Simulation summary

Crystal & System & Method & Remark & Minimum removal energy over the sites sampled, any ligands coming from the surface [eV] \\
\hline
initially bare Si(100), with buckled dimers (p(2×2)), after adsorbing 1.7 F per nm² & removal of one surface atom as SiF2(g), 1.18 nm² cell & HSE06//r²SCAN+rVV10 & not checked against measurements; an upper bound & 4.72 \\